First-principles data

We ran DFT-r2SCAN on orthorhombic Al$_{2}$BaSi$_{2}$ (Cmcm, #63) and found that its elastic constant C$_{11}$ is 115 GPa, its elastic constant C$_{12}$ is 29.8 GPa, its elastic constant C$_{13}$ is 42.9 GPa, its elastic constant C$_{22}$ is 119 GPa, its elastic constant C$_{23}$ is 32.8 GPa and its elastic constant C$_{33}$ is 95.4 GPa.
We ran DFT-r2SCAN on monoclinic Sn$_{2}$Zn$_{4}$Ba$_{3}$ (C2/m, #12) and found that its elastic constant C$_{46}$ is -3.1 GPa.
When GeAsP (C2) is calculated with r2SCAN+rVV10, the elastic constant C$_{44}$ is 43.7 GPa, the elastic constant C$_{55}$ is 17.4 GPa, the elastic constant C$_{66}$ is 14.5 GPa, the elastic constant C$_{15}$ is -2.5 GPa, the elastic constant C$_{25}$ is -4.5 GPa and the elastic constant C$_{35}$ is -15.5 GPa.
When tetragonal Zn$_{3}$Zr$_{4}$Mg (P4/mmm, #123) is calculated with DFT-r2SCAN, the elastic constant C$_{11}$ is 181 GPa, the elastic constant C$_{12}$ is 38.0 GPa, the elastic constant C$_{13}$ is 86.5 GPa, the elastic constant C$_{33}$ is 129 GPa, the elastic constant C$_{44}$ is 73.2 GPa and the elastic constant C$_{66}$ is 23.0 GPa.
We ran DFT-r2SCAN on tetragonal Al$_{2}$AgLiSe$_{4}$ (I$\bar{4}$, #82) and found that its elastic constant C$_{11}$ is 67.1 GPa, its elastic constant C$_{12}$ is 36.4 GPa, its elastic constant C$_{13}$ is 41.9 GPa, its elastic constant C$_{33}$ is 61.6 GPa, its elastic constant C$_{44}$ is 27.3 GPa and its elastic constant C$_{66}$ is 24.3 GPa.
When monoclinic NaKSi$_{2}$O$_{5}$ (P2$_{1}$/c, #14) is calculated with DFT-r2SCAN, the elastic constant C$_{46}$ is 0.6 GPa.
When InIrSe3 (R-3) is calculated with r2SCAN+rVV10, the elastic constant C$_{11}$ is 125 GPa, the elastic constant C$_{12}$ is 51.7 GPa, the elastic constant C$_{13}$ is 31.7 GPa, the elastic constant C$_{33}$ is 59.2 GPa, the elastic constant C$_{44}$ is 17.1 GPa and the elastic constant C$_{14}$ is -1.8 GPa.
When hexagonal Bi$_{2}$In$_{2}$Sr (P6$_{3}$/mmc, #194) is calculated with r2SCAN+rVV10, the elastic constant C$_{11}$ is 65.5 GPa, the elastic constant C$_{12}$ is 24.0 GPa, the elastic constant C$_{13}$ is 23.9 GPa, the elastic constant C$_{33}$ is 58.7 GPa and the elastic constant C$_{44}$ is 20.3 GPa.
When PrSc3(BO3)4 (C2/c) is calculated with DFT-r2SCAN, the elastic constant C$_{44}$ is 32.6 GPa, the elastic constant C$_{55}$ is 64.6 GPa, the elastic constant C$_{66}$ is 93.0 GPa, the elastic constant C$_{15}$ is 9.0 GPa, the elastic constant C$_{25}$ is 21.7 GPa and the elastic constant C$_{35}$ is 35.0 GPa.
We ran DFT-r2SCAN on orthorhombic Pd$_{3}$IrBa$_{8}$ (C222, #21) and found that its elastic constant C$_{44}$ is 7.6 GPa, its elastic constant C$_{55}$ is 8.1 GPa and its elastic constant C$_{66}$ is 7.3 GPa.
When orthorhombic Cu$_{3}$ScLa (Cmcm, #63) is calculated with DFT-r2SCAN, the elastic constant C$_{11}$ is 79.5 GPa, the elastic constant C$_{12}$ is 59.8 GPa, the elastic constant C$_{13}$ is 61.8 GPa, the elastic constant C$_{22}$ is 111 GPa, the elastic constant C$_{23}$ is 88.5 GPa and the elastic constant C$_{33}$ is 107 GPa.
When triclinic WFeZn$_{2}$O$_{6}$ (P1, #1) is calculated with r2SCAN+U, the elastic constant C$_{44}$ is 55.2 GPa, the elastic constant C$_{55}$ is 51.9 GPa, the elastic constant C$_{66}$ is 63.5 GPa, the elastic constant C$_{14}$ is 0.2 GPa, the elastic constant C$_{15}$ is -17.5 GPa and the elastic constant C$_{16}$ is -7.5 GPa.